First-principles data

PBE0 run on Li2SnN2 (P-3m1), +3.38% shear strain between [0001] and [1-100] finished: calculated min. direct gap = 4.131 eV
DFT (LDA) run on FeCoB (Ima2), +0.75% (001) biaxial strain finished: DOS near EF (about ±0.2 eV) = 0.841 states/eV per atom, spin polarization near EF = -30.63 %, maximum local spin moment = 1.797 μB